DFT results

According to LAK on r²SCAN geometries, a Zn atom (bonded to 4 O; 2.52 Å from the defect) at an O vacancy with one H 2.2 Å away (charge -1; as H on metal; the missing O was bonded to 2 Ga and 1 Zn; the metals nearest to the vacant site are Ga at 1.6 Å, Ga at 1.6 Å, Zn at 2.1 Å, Ga at 3.2 Å and Zn at 3.4 Å) in a-InGaZnO4 obtained at a quenching rate of 3 K ps⁻¹ (remark: such values missed their lab check; a learned potential made the glass; metals trap two of the electrons, and in HSE06 such forms are almost never as stable as charge +1) has a ⁶⁷Zn quadrupolar coupling constant C_Q of 36.3 MHz.
According to r2SCAN meta-GGA, the N_{O}–Si_{Hf} complex in zircon-type hafnium silicate (charge 0, Cs symmetry, atom: the defect's Si, with 5 O, 1 N and 1 Si as neighbours) (remark: may depend on the cell's size and k-points) has a highest local vibrational mode (LVM) frequency with only this atom allowed to move of 459 cm⁻¹, a middle principal Einstein frequency of the atom with the rest of the lattice held fixed of 452 cm⁻¹ and a ν̃_E (softest axis, all other atoms fixed) of 335 cm⁻¹.
According to DD-RSH-CAM, P_{Al} in Al1 As8 Ga7 (F-43m) (ordered phase of the alloy) has a nearest-neighbour P–As distance, charge state 0 of 2.42 angstrom, a displacement of P from the lattice site in charge state 0 of 0.18 angstrom, a nearest-neighbour P–As distance, charge state -1 of 2.40 angstrom and a displacement of P from the lattice site in charge state -1 of 1.10 angstrom.
According to HSE06 hybrid DFT, the B_{C}–S_{C} complex in 4H-silicon carbide (P63mc) (4H polytype, charge 0, spin 1/2, on the hexagonal site of C and the quasi-cubic site of C, about C1 symmetry, nucleus: Si with 3 C at 1.84 Å and 1 S at 2.28 Å, with the most spin) (remark: probably depends on the cell's size; the isotropic part lacks core polarization) has an A_iso(²⁹Si) of -45.8 MHz and a ²⁹Si anisotropic hyperfine parameter b (with A∥ = a + 2b) of -27.5 MHz.